DFT results

PBE gives a 2D sheet of Zr$_{3}$TeS$_{5}$ (remark: doubtful: it includes the strain energy of another functional's geometry) a mixing enthalpy ΔH$_{mix}$ with respect to ZrTe$_{2}$ and ZrS$_{2}$ in the same 2D structure of 1.023 meV per atom.